DFT results

r2SCAN meta-GGA predicts that an excess Zn atom dissolved in porous OSG (SiCOH) at two methyl groups per three Si (charge 0, mean over cells' lowest sites) (remark: this method missed its lab check; the glass is a bond-switching model) has a d_min(Zn–X), X = any neighbouring atom of 3.29 angstrom.